DFT results

At the PBE level, tetragonal Fe-Pd-Ag compound Fe2Pd3Ag3 (P4mm, #99) (remark: doubtful) shows a density of states within about 0.2 eV of the Fermi energy of 1.224 states/eV per atom.
At the PBE level, PtNi3Ge4 (Pm) (+0.5% biaxial strain in the (100) plane) shows a density of states within about 0.2 eV of the Fermi energy of 0.366 states/eV per atom, an E_strained − E_unstrained of 0.447 meV per atom and a direction-averaged in-plane stress σip (positive for tension) of 0.829 GPa.